{"compound": "P at the [001] Σ13 (510) symmetric tilt grain boundary in fcc Cu", "system": "one segregated atom for every 0.98 nm² of boundary", "method": "DFT-PBEsol", "remark": "only its sign in r2SCAN was checked against measurements", "Rice-Wang change in the work of separation per solute atom (negative if embrittling) (solute left where the cleavage finds it) [eV]": -0.67}